Calculated properties

| crystal | system | theory | remark | shortest W–C interatomic distance [Å] | W–C stretching force constant for the nearest C atom [eV/Å²] | 2nd to 4th shortest W–C interatomic distance [Å] | W–C stretching force constant for the 2nd to 4th nearest C atoms [eV/Å²] | distance between W and its 5th closest C neighbour [Å] | W–C stretching force constant for the 5th nearest C atom [eV/Å²] |
|---|---|---|---|---|---|---|---|---|---|
| cubic diamond (C) | W interstitial, neutral | HSE06 hybrid DFT | from a small supercell, whose images affect the defect strongly | 1.75 | 51.7 | 1.84 | 41.0 | 1.97 | 23.0 |